PET-MAD-S 1.6 (machine-learned potential) gives Ni2AuSn in Cmcm ((001) plane strained biaxially by +1.2%) an E(ε) − E(0) of 2.478 meV/atom and a direction-averaged in-plane stress σip (positive for tension) of 2.212 GPa.
PBE+D3 gives zinc-blende boron phosphide in F-43m (-1.5% uniaxial deformation along [111], cell otherwise fixed) an E(ε) − E(0) of 3.337 meV/atom and a uniaxial stress (tension positive) of -6.114 GPa.